- TiGeO4 [P21/c]: r²SCAN electronic permittivity 5.56, lowest optical vibration at Γ 67 cm⁻¹, highest vibration at Γ, with the longitudinal shift 822 cm⁻¹, mean frequency of the polar vibrations 74 cm⁻¹
- K3AgCl4 [R3m]: r²SCAN electronic permittivity 2.54
- K2Li(SCN)3 [Pna21]: r²SCAN electronic permittivity 2.68, lowest optical vibration at Γ 43 cm⁻¹, highest vibration at Γ, with the longitudinal shift 2126 cm⁻¹, mean frequency of the polar vibrations 109 cm⁻¹
- Ta(TeO₃)₂Cl [P1̄]: r²SCAN electronic permittivity 4.58
- NaAlSiS₄ [I4̄]: r²SCAN electronic permittivity 4.15, lowest optical vibration at Γ 95 cm⁻¹, highest vibration at Γ, with the longitudinal shift 568 cm⁻¹
- BaLaAgTe₃ [Cmcm]: r²SCAN electronic permittivity 7.39, lowest optical vibration at Γ 30 cm⁻¹, highest vibration at Γ, with the longitudinal shift 156 cm⁻¹, mean frequency of the polar vibrations 72 cm⁻¹
- Sr₄BN₃F₂ [R3̄m]: r²SCAN electronic permittivity 3.63
- TlTaOI4 [C2]: r²SCAN electronic permittivity 6.89